Simulation summary

optB88-vdW//r2SCAN+rVV10 gives the reaction C2H3O2* + H2O → AcOH + OH* at a full inhibitor layer of acetic acid (bound by AcOH + OH* → C2H3O2* + H2O; 6.7 per nm²) on amorphous HfO2 with 6.7 OH per nm² (1.19 nm² cell) (remark: r2SCAN+rVV10 missed its lab check on layers' densities and losses; a lower path may exist; an unconfirmed saddle; one patch of a glass that a learned potential made; the top comes before the co-reactant splits) an activation barrier relative to the adsorbed state of 1.15 eV and an energy of the transition state with respect to the separated reactants of 0.54 eV. transition-state theory on rev-vdW-DF2//r2SCAN+rVV10 predicts that bis(ethylcyclopentadienyl)ruthenium adsorbed on a full inhibitor layer of diethyl disulfide (bound by Et2S2 → 2 C2H5S*; 2.8 per nm²), less one molecule per cell, on clean (100)-oriented TiN surface (1.78 nm² supercell) (remark: not checked against measurements; with estimated vibrations) has an activation energy of non-dissociative desorption at 250 °C (Arrhenius) of 0.57 eV, a base-10 logarithm of the rate constant for desorption of the intact molecule in s⁻¹ at 150 °C of 11.4 and a base-10 logarithm of the rate constant for desorption of the intact molecule in s⁻¹ at 250 °C of 12.7. transition-state theory on optB88-vdW//r2SCAN+rVV10 predicts that the reaction HfCl4 → HfCl4* (between the inhibitors) at a full inhibitor layer of (dimethylamino)dimethyl(octyl)silane (bound by SiMe2(nOct)(NMe2) → SiC12H28N* + ½ H2; 1.9 per nm²) on pristine Ru(0001) (cell footprint 1.57 nm², gas pressure set to 10 Pa) (remark: not checked against measurements; from a constrained structure, not a true saddle; the inhibitors move aside, over an unknown barrier; the top may be a constrained point on the way into the layer; with estimated vibrations) has a log10 of the rate constant from the adsorbed state in s⁻¹ at 250 °C of 12.4, a log10(k_rev/s⁻¹) at 250 °C of 2.2 and a log10 of the reactive sticking probability at 250 °C of 0.0. transition-state theory on optB88-vdW//r2SCAN+rVV10 predicts that the reaction [C4H9S]* + HfCl4 → Cl* + [C4H9S]HfCl3 at a full inhibitor layer of butanethiol (bound by BuSH → C4H9S* + ½ H2; 6.1 per nm²) on pristine W(110) (cell footprint 1.48 nm², gas pressure set to 10 Pa) (remark: not checked against measurements; from a constrained structure, not a true saddle; the top may be a constrained point on the way into the layer; with estimated vibrations) has a log10 of the rate constant from the adsorbed state in s⁻¹ at 250 °C of -29.1. r2SCAN+rVV10 gives tetrakis(dimethylamido)hafnium adsorbed on a full inhibitor layer of aniline (bound by aniline → C6H6N* + H*; 1.4 per nm²) on amorphous SiO2 after drying, with exposed, strained Si and a free OH coverage of 1.4 per nm² (1.45 nm² supercell) (remark: not checked against measurements; one patch of a glass that a learned potential made; the slab has a lower form) a molecular E_ads, negative for exothermic adsorption of -1.89 eV. optB88-vdW//r2SCAN+rVV10 predicts that the reaction HfCp2Me2 → Hf(C5H5)2Me* + Me* (HfCp2Me2 = bis(cyclopentadienyl)dimethylhafnium) at a full inhibitor layer of pyridine (bound by pyridine → C5H4N* + ½ H2; 4.7 per nm²), less one molecule per cell, on pristine Cu(111) (1.48 nm² supercell) (remark: not checked against measurements) has a reaction energy before product desorption, relative to the separated reactants of 0.24 eV.